First-principles data

MS-PBEl run on LaScIn (P4/nmm, #129), (100) face, slab thickness = 9.4 Å finished: work function = 2.82 eV